DFT results

* (2×1) Si(100) with H on every dimer atom, one each, after 5.1 nm⁻² of the H is displaced by Br, removal of one surface atom as SiBr4(g), 1.18 nm^2 surface supercell: HSE06//r2SCAN+rVV10 (remark: not checked against measurements; an upper bound) removal energy at the easiest site found, with any ligands taken from the surface 5.80 eV